compound & space group & system & theory & remark & total spin moment m$_{s}$ of the cell [μB] & largest atomic spin magnetic moment [μB] \\
\hline
NaLiTa2O6 & R3 & neutral Ta vacancy (site 1 of 2), 40-atom cell & mBJ & - & 1 & 0.309 \\
trigonal Al$_{2}$GaN$_{3}$ & P3m1 & neutral N vacancy (site 3 of 6), simulation box of 48 atoms & PBE+D3(BJ) & doubtful: the moment doesn't fit the electron count, so bands are partly filled on this k-mesh & 0.501 & 0.141 \\